DFT results

With DFT-PBEsol, we obtain for AuCu2Zn in I4/mmm a formation energy per atom of -0.12 eV/atom. With PET-OMAD-S (machine-learned potential), we obtain for Au8 Hf3 Sc3 in Amm2 a formation energy per atom of -0.66 eV/atom. Calculations on a sheet of PdTeO3 in P21/m (1 layer) with DFT-r2SCAN (remark: doubtful: it includes the strain energy of another functional's geometry) yield a formation energy per atom of -0.74 eV/atom. With r2SCAN+D3(BJ), we obtain for Al1 Au2 B4 Si1 V8 in Imm2 a formation energy per atom of -0.34 eV/atom. With PET-OMAD-S (machine-learned potential), we obtain for Al1 Si2 Zr2 in C2/c a formation energy per atom of -0.80 eV/atom. With PET-OMAD-S (machine-learned potential), we obtain for B1 Ca2 Rh6 in Fm$\bar{3}$m a formation energy per atom of -0.31 eV/atom. With DFT-HSE06, we obtain for H12 Pb1 Sn1 Sr2 in R$\bar{3}$ (remark: doubtful: it includes the strain energy of another functional's geometry) a formation energy per atom of 0.10 eV/atom. With DFT-PBEsol, we obtain for Au1 Br2 Cl2 Na5 in C2/m a formation energy per atom of -1.37 eV/atom.